Simulation summary

YTiInGa (space group F-43m, cubic)
functional: LDA
remark: not the ground state
total magnetic moment per atom: 0.15 μB per atom

AuAgIn4 (space group P4/mmm, tetragonal)
functional: PET-OMAD-S (machine-learned potential)
remark: without LO-TO splitting
maximum zone-center phonon frequency (no LO-TO splitting): 148 cm⁻¹

Pb2IrRhN2 (space group Pmmm, orthorhombic)
functional: r²SCAN
frequency of the lowest Γ-point optical mode (negative values denote imaginary frequencies): -36.09 cm⁻¹

Pd6SnPb (space group Fm-3m, cubic)
functional: LDA
theoretical band-gap energy: 0.00 eV

ZrNbN2 (space group P4/mmm, tetragonal)
functional: optB88-vdW
cell volume per atom: 11.5 Å3/atom

TlGaPAs (space group R3m, rhombohedral), cell parameters taken from InGaPAs
functional: r²SCAN
frequency of the lowest Γ-point optical mode (negative values denote imaginary frequencies): 28.34 cm⁻¹

CaSn2S3 (space group I4/mmm, tetragonal)
functional: HSE06
theoretical band-gap energy: 0.58 eV

Ga3ScO6 (space group R-3)
functional: r2SCAN+D3(BJ)-ATM
formation energy per atom: -2.41 eV atom⁻¹

Al2PSb (space group Cm, monoclinic)
functional: r2SCAN+SOC
cell volume per atom: 24.6 Å3/atom

SrIn2I4 (space group C2/m, monoclinic)
functional: mTASK
theoretical band-gap energy: 3.51 eV

Hf2TaN3 (space group Immm)
functional: PBEsol
DOS near E_F (about ±0.2 eV): 0.310 states/eV per atom

Bi2S2Te (space group C2/m, monoclinic), uniaxial [100] strain of +0.75%
functional: PBEsol
theoretical direct gap E_g,dir: 1.086 eV

GaAlS2Se (space group Cm, monoclinic)
functional: HSE06
theoretical direct gap E_g,dir: 3.084 eV
hole effective mass (harmonic mean over directions): 0.997 mₑ
Hill-averaged shear modulus G_H: 21.89 GPa
VRH-averaged elastic modulus E: 53.23 GPa
Poisson's ratio ν_H in the Hill approximation: 0.216
longitudinal wave velocity of the polycrystalline aggregate: 4.213 km s⁻¹

AuSCl (space group P-1, triclinic)
functional: r2SCAN+D3(BJ)
theoretical direct gap E_g,dir: 0.780 eV

CoCu5 (space group P4/mmm, tetragonal), uniaxial [001] strain of +2.25%
functional: PBEsol
cell volume per atom: 11.2 Å3/atom

ZnSc2SnN4 (space group I-4, tetragonal)
functional: PBEsol
remark: without LO-TO splitting
maximum zone-center phonon frequency (no LO-TO splitting): 625 cm⁻¹

CaLaGaSi (space group Amm2, orthorhombic)
functional: PBEsol
formation energy per atom: -0.64 eV atom⁻¹

TaVCo6 (space group Cmmm, orthorhombic)
functional: PBEsol
longitudinal wave velocity of the polycrystalline aggregate: 6.010 km s⁻¹
isotropic aggregate V_S: 3.260 km s⁻¹
θ_D from elastic constants: 483.7 K

ZrTiPd (space group P4/nmm, tetragonal), under biaxial strain of +1.6% in the (001) plane, other dimensions fixed
functional: PBEsol
DOS near E_F (about ±0.2 eV): 0.820 states/eV per atom
E(ε) − E(0): 8.030 meV per atom
avg. in-plane stress (+ = tension): 4.603 GPa

InAlTe3 (space group P21/m)
functional: r²SCAN
frequency of the lowest Γ-point optical mode (negative values denote imaginary frequencies): 20.27 cm⁻¹

TaNbPt (space group Fmmm), on the lattice of TaNbCo
functional: PBEsol
resistivity ρ at 300 K: 45.7 μΩ cm

MoPtAl2 (space group P4/mmm), -3% biaxial strain in the (001) plane
functional: HSEsol+SOC
cell volume per atom: 13.9 Å3/atom

Nb11Os (space group Immm, orthorhombic)
functional: optPBE-vdW
theoretical band-gap energy: 0.00 eV

Ti4NbMo3N4 (space group I4mm, tetragonal)
functional: r²SCAN
crystal density: 7.196 g/cm3
mean nearest-neighbour distance: 2.042 Å
unit cell dimension a: 4.376 Å
lattice constant c: 15.14 Å
average Mo nearest-neighbor distance: 2.079 Å
average Nb nearest-neighbor distance: 2.098 Å

In4AsN2P (space group Cm, monoclinic)
functional: HSE06
theoretical band-gap energy: 0.00 eV

SrCaSSe (space group R3m, rhombohedral)
functional: PET-OMat-S (machine-learned potential)
cell volume per atom: 27.2 Å3/atom

Zr2PdSb3 (space group P-4m2), -1.5% biaxial strain in the (001) plane
functional: MS-B86bl
cell volume per atom: 21.9 Å3/atom

BaSrPb2O6 (space group Imm2, orthorhombic)
functional: MS2
theoretical band-gap energy: 0.39 eV

post-perovskite magnesium metasilicate, +2% strain along [010], no Poisson relaxation
functional: SCAN+rVV10
E(ε) − E(0): 4.066 meV per atom
longitudinal stress in uniaxial tension (+) or compression (−): 8.615 GPa

Pd5Sn (space group R32, rhombohedral), cell parameters taken from Au5Sn
functional: mBEEF
DOS near E_F (about ±0.2 eV): 0.771 states/eV per atom

PbMgS2 (space group C2/m)
functional: r2SCAN+rVV10+SOC
hole effective mass (harmonic mean over directions): 0.319 mₑ

Hg4SSe3 (space group P-43m, cubic)
functional: r²SCAN
remark: without LO-TO splitting
maximum zone-center phonon frequency (no LO-TO splitting): 231 cm⁻¹